Calculated properties

Formula & Space group & Case & Functional & Result & measured \\
\hline
Bi2Se2Te & Immm, No. 71 & - & r2SCAN+rVV10 & formation enthalpy -0.28 eV per atom & Bi2Se2Te (R-3m): formation enthalpy -128 kJ/mol \\
Ba2Mg4GaSn3 & C222, No. 21 & Al replacing Mg (AlMg) (site 2 of 3), 1/12 substitution & GAM & electronic density of states near the Fermi level (within about 0.4 eV) 0.370 states/eV per atom & - \\